First-principles data

Compound	Space group	Method	Result
12442-type KCa2Fe4As4F2	-	DFT (r2SCAN)	total magnetic moment per atom 0.00 μ_B/atom
C30H24CoN4O8	P-1	r²SCAN+rVV10	ΔEf -0.28 eV per atom
Ca3Cr2Si4O14	C2/c	r²SCAN+U	K/μ 2.17; longitudinal elastic wave velocity (vl) 7.22 km/s; S-wave velocity VS 3.86 km/s; Debye sound velocity vD 4.31 km/s; Debye temperature θD 567 K; minimal lattice thermal conductivity (k_min) 1.6 W/(m·K)
Ta2Nb	P-3m1	DFT (r2SCAN)	average Bader volume of Ta 18.5 Å3; average Bader volume of Nb 17.1 Å3